| Crystal | Case | Functional | Remark | Segregation energy from the same sort of site in bulk NiAl (negative if bound) (most stable site) [eV] |
|---|---|---|---|---|
| nickel occupying aluminum sites at a Σ7 (321)/[-111] symmetrical tilt boundary in NiAl with the CsCl structure | with 1.09 solute atoms per square nanometre | RPBE | not checked against measurements | -0.46 |